First-principles data

rev-vdW-DF2 gives Ni(dmap) adsorbed on Ni/Si-terminated NiSi(111) (dmap: 1-dimethylamino-2-propoxide) a longest C-N bond length in the adsorbate of 1.50 Å.
rev-vdW-DF2 gives Cu(dmap)2 adsorbed on Al-terminated θ-CuAl2(001) precovered with 3.8 CH3 per nm² (1.83 nm² cell, dmap: 1-dimethylamino-2-propoxide) (remark: the surface itself rearranges; the layer rearranges into a higher form than its reference, and a lower one may exist; the search may have missed a lower arrangement of the layer) a longest C-N bond length in the adsorbate of 1.49 Å and a d(Cu–N) in the adsorbate of 2.06 Å.
rev-vdW-DF2 gives Co(CH3NC(CH2)NCH3)(Me-amd) adsorbed on Si-terminated CoSi2(111) (Me-amd: N,N'-dimethylacetamidinate) a longest C-N bond length in the adsorbate of 1.49 Å.
rev-vdW-DF2 predicts that adsorbed Al(Me-amd)(C2H5) on NiAl(110) with Al/Ni termination (Me-amd: N,N'-dimethylacetamidinate) has a longest C-N bond length in the adsorbate of 1.47 Å.